DFT results

| Formula | Space group | Method | Result |
|---|---|---|---|
| NiPuCl6 | C2/m | r²SCAN+U+rVV10 | volume 25.0 Å³ per atom |
| C2 Ga1 Hf3 | P63/mmc | DFT (r2SCAN) | bulk modulus 169 GPa |